Simulation summary

wurtzite cadmium(II) oxide by HSE06 => calculated energy gap 1.11 eV [experiment: CdO (Fm-3m): optical gap = 2.5 eV (direct)]
scheelite strontium tungstate (space group I4$_1$/a, #88) by r²SCAN => magnetization M 0.00 Bohr magnetons per atom
SrPt2 (space group Fd-3m) by r²SCAN => G 55 GPa, elastic modulus 145 GPa
BaCaMgP$_2$ (space group P3m1, #156) by r²SCAN => G 28 GPa, elastic modulus 70 GPa
TiTaSbO$_6$(001) (space group P-1, #2) by r²SCAN => ionization potential (IP) 6.25 eV
ErFe4Ge2 (space group Pnnm) by r2SCAN+DMFT at 600 K with a fixed double counting => resistivity change with the assumed scattering rate scaled by 0.1 1 %, electronic thermal conductivity κ$_e$ in the paramagnetic state at 600 K from DMFT 8.1 W/mK
Tm2Te5 (space group Cmcm), (010) surface by r2SCAN+rVV10 => surface energy σ 0.19 J m⁻²
MgSnAsP (space group Cc, #9), temperature: 300 by Boltzmann equation in r2SCAN => average lattice thermal conductivity at room temperature (r2SCAN) 13.8 W/mK, minimum principal component of κ$_{ph}$(300 K) from the BTE at the r²SCAN level 12.55 W/mK, ratio of κ$_L$ in the most conductive direction to that in the least conductive at room temperature (Boltzmann transport, r²SCAN) 1.26, r2SCAN Boltzmann-equation mean phonon linewidth relative to frequency at room temperature 0.83 %, ratio of coherence conductivity κ$_c$ to total lattice thermal conductivity κ$_L$ at room temperature (BTE with the r2SCAN functional) 0.51 %
CaNiAs2O7 (space group P21/c), (110) surface by r2SCAN+U => surface energy σ 0.77 J m⁻²
Dy2Cr2C3 (space group C2/m) by r²SCAN => ratio of the second-largest to the largest principal plasma energy 0.57, flat-surface solar absorptance 53 %, luminous transmittance in daylight (200 nm film) 0.00 %, plasmonic FOM (−Re ε/Im ε) at 555 nm 0.00, R(555 nm) 40 %, reflectance contrast between polarisations at 555 nm 8 points
Ge19Sb4I4 (space group P-43n), (110) surface by r²SCAN => ionization potential (IP) 5.53 eV
InGa$_4$Sb$_5$ (space group Imm2, #44), temperature: 300 by Boltzmann equation in r2SCAN => average κ$_L$ at room temperature (BTE, r2SCAN) 16.21 W/mK, minimum principal component of κ$_{ph}$(300 K) from the BTE at the r²SCAN level 14.12 W/mK, ratio of κ$_L$ in the most conductive direction to that in the least conductive at room temperature (Boltzmann transport, r²SCAN) 1.34, r2SCAN Boltzmann-equation mean phonon linewidth relative to frequency at room temperature 0.57 %, ratio of coherence conductivity κ$_c$ to total lattice thermal conductivity κ$_L$ at room temperature (BTE with the r2SCAN functional) 0.82 % [experiment: Ga0.8In0.2Sb (alloy, F-43m): thermal conductivity = 6.8 W/(m K) (polycrystal, 300 K)]
Y$_3$Cu$_4$Si$_4$ (space group Immm, #71) by r2SCAN+rVV10 => calculated energy gap 0.00 eV
GdPd(112) (space group Cmcm, #63) by r²SCAN => surface energy σ 1.17 J m⁻²
AlSbO3 (space group R-3), (0001) surface by r2SCAN+rVV10 => ionization potential (IP) 5.40 eV
Nd$_2$O$_2$Se (neodymium oxyselenide) (space group P-3m1, #164) by r²SCAN => static relative permittivity 13.7
Ni$_2$HfSb (space group P6$_3$/mmc, #194) by r²SCAN => crystal density 11.17 g/cm3, formation energy with respect to competing phases 55 meV atom⁻¹, cohesive energy 5.10 eV per atom, total DOS at the Fermi energy 0.67 per eV per atom
GeNb5Se8 (space group C2/m) by r²SCAN => calculated energy gap 0.00 eV
Zn$_2$OSe (space group I-42d, #122) by r²SCAN => crystal density 5.71 g/cm3, formation energy with respect to competing phases 102 meV atom⁻¹, cohesive energy 3.22 eV per atom
SnGeTe2 (space group Pm) by r2SCAN+rVV10 => enthalpy of formation -0.14 eV per atom
TiP-type zirconium monoarsenide(10-10) (space group P6$_3$/mmc, #194) by r²SCAN => surface energy σ 1.17 J m⁻²
4H-cadmium(II) bromide by Boltzmann equation in r2SCAN+rVV10 => ratio of coherence conductivity κ$_c$ to total lattice thermal conductivity κ$_L$ at room temperature (BTE with the r2SCAN functional) 5.92 %, ratio of κ$_L$ in the most conductive direction to that in the least conductive at room temperature (Boltzmann transport, r²SCAN) 3.63, minimum principal component of κ$_{ph}$(300 K) from the BTE at the r²SCAN level 0.64 W/mK, r2SCAN Boltzmann-equation mean phonon linewidth relative to frequency at room temperature 4.44 %, average κ$_L$ at room temperature (BTE, r2SCAN) 1.77 W/mK, average lattice thermal conductivity at room temperature for a grain size of 20 nm (r2SCAN+rVV10) 0.991 W/mK
Ca$_4$LaTe$_5$ (space group I4/mmm, #139) by PBEsol => bulk modulus K 45 GPa
CaLaGa$_3$S$_7$ (space group Cmm2, #35) by r2SCAN+rVV10 => G 23 GPa, elastic modulus 61 GPa